| Crystal | Symmetry | System | Method | Remark | Hall carrier concentration n$_H$ at 295 K (from the magnitude of the mean R$_H$) [×10²² cm⁻³] | Ratio of Hall mobility to mean free path (in nm) at 295 K [cm²/Vs] |
|---|---|---|---|---|---|---|
| Mg$_2$Ni$_3$P | R-3m, No. 166 | relaxed using the r2SCAN functional | r²SCAN + Boltzmann transport with a constant mean free path | this method missed its lab check; so anisotropic that a polycrystal's value can lie far from the mean | 1.80 | 3.32 |
| InNa$_2$ | C222$_1$, No. 20 | r2SCAN-optimized geometry with lattice parameters a < c < b | HSE06 + Boltzmann transport with a constant mean free path | the same calculation in r2SCAN missed its lab check; its Fermi surface is small, so slight doping could change this greatly | 0.0268 | 7.21 |
| L12 Rh$_3$V | - | relaxed using the r2SCAN functional | HSE06 + Boltzmann transport with a constant mean free path | the same calculation in r2SCAN missed its lab check | 9.01 | 0.682 |
| Lu5NiPb3 | P63/mcm | r2SCAN structure | r²SCAN + Boltzmann transport with a constant mean free path | this method missed its lab check | 1.46 | 1.81 |
| CV$_2$ | Pbcn, No. 60 | r2SCAN-optimized geometry with lattice parameters a < c < b | LAK + Boltzmann transport with a constant mean free path | the same calculation in r2SCAN missed its lab check | 1.16 | 2.65 |
| Hg$_2$Mg | I4/mmm, No. 139 | relaxed using the r2SCAN functional | r²SCAN with spin–orbit coupling + Boltzmann transport with a constant mean free path | the same calculation in r2SCAN missed its lab check | 29.5 | 0.149 |
| Heusler PbPd$_2$Y | Fm-3m, No. 225 | relaxed using the r2SCAN functional | PBEsol + Boltzmann transport with a constant mean free path | the same calculation in r2SCAN missed its lab check; the lattice has imaginary phonons at 295 K in one or more functionals | 2.51 | 1.90 |
| AlCuY | P-62m, No. 189 | relaxed using the r2SCAN functional | r²SCAN + Boltzmann transport with a constant mean free path | this method missed its lab check | 5.38 | 0.797 |
| GeRh$_2$ | Pnma, No. 62 | structure optimized with r2SCAN, axes chosen so that c > a > b | r²SCAN with spin–orbit coupling + Boltzmann transport with a constant mean free path | the same calculation in r2SCAN missed its lab check | 5.60 | 0.729 |
| Pd16S7 | I-43m | r2SCAN structure | r²SCAN + Boltzmann transport with a constant mean free path | this method missed its lab check; the bands' parts of the mean Hall coefficient nearly cancel, so unequal scattering could change even its sign | 2.51 | 0.916 |
| LuB12 | Fm-3m | r2SCAN structure | PBEsol + Boltzmann transport with a constant mean free path | the same calculation in r2SCAN missed its lab check | 1.34 | 2.54 |
| Ge$_3$Mo$_5$ | I4/mcm, No. 140 | relaxed using the r2SCAN functional | r²SCAN with spin–orbit coupling + Boltzmann transport with a constant mean free path | the same calculation in r2SCAN missed its lab check | 1.93 | 1.88 |
| CsCl-type LiPd | Pm-3m, No. 221 | relaxed using the r2SCAN functional | r²SCAN + Boltzmann transport with a constant mean free path | this method missed its lab check | 6.98 | 0.867 |
| Ba | Im-3m | r2SCAN structure | PBEsol + Boltzmann transport with a constant mean free path | the same calculation in r2SCAN missed its lab check; the structure isn't fully relaxed | 0.684 | 3.35 |
| Ca$_5$Hg$_3$ | I4/mcm, No. 140 | relaxed using the r2SCAN functional | r²SCAN with spin–orbit coupling + Boltzmann transport with a constant mean free path | the same calculation in r2SCAN missed its lab check | 1.61 | 1.22 |
| LiCu2Si | Fm-3m | r2SCAN structure | LAK + Boltzmann transport with a constant mean free path | the same calculation in r2SCAN missed its lab check | 3.76 | 1.81 |